Sc6AgZn5 (space group Cmmm)
functional: DFT-r2SCAN
nearest neighbours (Sc–Zn): 2.87 Å
nearest neighbours (Sc–Ag): 2.91 Å

CsPt2Se3 (space group R-3m)
functional: r2SCAN+rVV10
bulk over shear modulus: 2.01
longitudinal sound speed: 2.68 km/s
transverse sound speed: 1.47 km/s
mean sound speed: 1.64 km/s
Debye temperature: 161 K
minimum lattice thermal conductivity: 0.34 W/(m K)

monoclinic NiInSn3 (space group C2/m, no. 12)
functional: DFT-r2SCAN
width of hyperbolic range: 0.00 eV
mean interband ε2 from 800 to 2500 nm: 81

rhombohedral RbCeZn2Cl8 (space group R-3, no. 148)
functional: r2SCAN+U
energy above hull: 43 meV/atom
density: 3.10 g/cm³

monoclinic C18H15FO (space group Pc, no. 7)
functional: r2SCAN+rVV10
shear modulus: 4.7 GPa
Young's modulus: 12.6 GPa
Poisson ratio: 0.33
density: 1.38 g/cm³
hydrostatic bulk modulus: 11.6 GPa
universal anisotropy index: 2.7

rhombohedral NaH6TeO6F (space group R3, no. 146)
functional: r2SCAN+rVV10
electrons per atom (filled shells, O 2p): 5.0
band centre from the valence band top (filled shells, O 2p): -2.19 eV
electrons per atom (filled shells, F 2p): 5.7
band centre from the valence band top (filled shells, F 2p): -1.43 eV

monoclinic Y2HfTaN4 (space group P2/m, no. 10)
functional: DFT-r2SCAN
states at Fermi level with spin-orbit coupling: 0.28 per eV per atom
cohesive energy with spin-orbit coupling: 6.86 eV/atom

triclinic C15H15NO4 (space group P-1, no. 2)
functional: r2SCAN+rVV10
hole mass (along a): 1.0 m_e

orthorhombic Rb4YPu3O12 (space group Immm, no. 71)
functional: r2SCAN+U
nearest neighbours (Pu–O): 1.97 Å
nearest neighbours (Y–O): 2.27 Å
nearest neighbours (Rb–O): 3.04 Å

Pt5Zn2Sn (space group Pbam)
functional: DFT-r2SCAN
colour CIELAB (L*): 86
colour CIELAB (a*): -1
colour CIELAB (b*): 7
colour CIELAB (C*): 7

tetragonal Mg5ZnIn (space group P4/mmm, no. 123)
functional: DFT-r2SCAN
mean Bader charge (Mg): 1.12 e
mean Bader charge (Zn): -2.87 e
mean Bader charge (In): -2.75 e

tetragonal Sr2PdCu3Sb4 (space group P-4m2, no. 115)
functional: DFT-r2SCAN
resistivity times mean free path along worst axis: 33.2 ×10⁻¹⁶ Ω m²